crystalline TaV on amorphous HfO2 with 2 O/nm² between them by r2SCAN meta-GGA (remark: a learned potential made the glass) => vacuum work function of the electrode cleaved from the insulator 4.695 eV, rigid work of separation 3.596 J m⁻²
rhombohedral YOF(0001)/tetragonal SmSF(001) by r2SCAN+rVV10 with HSE06 band edges (remark: 4f levels left out) => valence band step from SmSF to YOF -1.82 eV, conduction band step from SmSF to YOF 2.81 eV